First-principles data

compound  space group  system  method  result  lab value
HfTiSi<sub>2</sub>  Pmc2<sub>1</sub>  (001) biaxial strain, ε = -1.5%  PBE  longest distance from Ti to its first shell of neighbours 2.828 Å; strain normal to the (001) plane 1.368 %  -
wurtzite GaP  P6<sub>3</sub>mc  +1.5% (0001) biaxial strain, out-of-plane dimension fixed  LDA  hole mass (harmonic mean over directions) 0.237 m_e; energy relative to the unstrained cell 6.052 meV/atom; mean in-plane stress, positive in tension 3.213 GPa  unstrained GaP (zincblende, F-43m): hole mass = 0.5 m_e (300 K)
HfS<sub>2</sub>  -  free-standing 2D crystal, uniaxial strain of +3% in the sheet plane, transverse to the shortest primitive vector, no Poisson relaxation  HSE06  calculated band gap 2.09 eV  -
K<sub>2</sub>SeBr<sub>6</sub>  Fm-3m  (001) biaxial strain, ε = -0.5%  GLLB-SC  calculated band gap 2.83 eV  -